DFT results

When orthorhombic InBPSb (Pmmm) is calculated with WC, the density of states within about 0.2 eV of the Fermi level is 0.460 states/eV per atom.

We ran r2SCAN-L on hexagonal V$_4$PbC$_2$As (P$\bar{6}$m2) and found that its density of states within about 0.2 eV of the Fermi level is 0.738 states/eV per atom.